a-SiO2 with an OH site density of 4.1 sites/nm², tetrakis(dimethylamido)hafnium adsorbed on a full inhibitor layer of butyltrihydroxysilane (bound by Si(nBu)(OH)3 + H* → SiC4H11O2* + H2O; 2.8 per nm²), slab cell with a surface area of 1.45 nm²; ωB97M-V//r²SCAN+rVV10 (remark: not checked against measurements; one patch of a glass that a learned potential made; the slab has a lower form); molecular adsorption energy (negative if bound): -1.58 eV
pristine W(110), HfI4 adsorbed on a full inhibitor layer of butanal (bound by butanal → C4H7O* + ½ H2; 4.0 per nm²), slab cell with a surface area of 1.48 nm²; optB88-vdW//r²SCAN+rVV10 (remark: not checked against measurements); molecular adsorption energy (negative if bound): -0.52 eV
amorphous Si3N4 slab terminated by F (4.3 per nm²) and NH (4.3 per nm²), HfCl4 adsorbed, slab cell with a surface area of 1.16 nm²; HSE06-D3(BJ)//r²SCAN+rVV10 (remark: not checked against measurements; one patch of a glass that a learned potential made; the slab has a lower form); molecular adsorption energy (negative if bound): -1.17 eV
pristine Ru(0001), bis(ethylcyclopentadienyl)ruthenium adsorbed on a full inhibitor layer of acetylacetone (enol) (bound by Hacac → C5H7O2* + ½ H2; 2.5 per nm²), less one molecule per cell,, slab cell with a surface area of 1.57 nm²; optB88-vdW//r²SCAN+rVV10 (remark: not checked against measurements); molecular adsorption energy (negative if bound): -1.21 eV